Computed values

r²SCAN ΔSCF run on amorphous In-Zn oxide (In:Zn = 1:3), Zn atom (neighbours O at 1.85, 1.90 and 1.94 Å; nearest metal Zn at 2.73 Å; 2.59 Å from the defect) at an O vacancy (charge +2; the missing O was bonded to 1 In and 3 Zn; nearest metals Zn at 2.3 Å, In at 2.3 Å, Zn at 2.6 Å, Zn at 2.7 Å and Zn at 2.7 Å) (remark: not checked against measurements; a learned potential made the glass; without the cell's charged background, about 0.2 eV higher per unit of positive charge) finished: ΔBE(Zn 2p) relative to the Zn mean in the defect-free film = 0.48 eV